Hf5BN4 in I4/m / DFT (r2SCAN) / rms vibrational amplitude of hafnium in the c direction at 298 K 0.052 Å / 298 K rms displacement ⟨u_⊥c²⟩^(1/2) of hafnium atoms 0.052 Å / rms vibrational amplitude of boron in the c direction at 298 K 0.057 Å / 298 K rms displacement ⟨u_⊥c²⟩^(1/2) of boron atoms 0.058 Å / rms vibrational amplitude of nitrogen in the c direction at 298 K 0.061 Å / 298 K rms displacement ⟨u_⊥c²⟩^(1/2) of nitrogen atoms 0.061 Å